DFT results

| crystal | symmetry | system | theory | remark | result |
|---|---|---|---|---|---|
| chalcopyrite AgGaSe2 | - | (110) slab, 4.2 Å film | LDA | doubtful: it includes the strain energy of another functional's geometry | surface formation energy 0.41 J/m² |
| hafnium niobium titanium carbide HfNb3Ti2C6 | C2/m | (100) slab, 6.6 Å film | PBEsol | - | ⟨dNN⟩ 2.158 Å; z_max − z_min of the slab's atomic positions 4.554 Å; minimum interatomic distance 2.103 Å |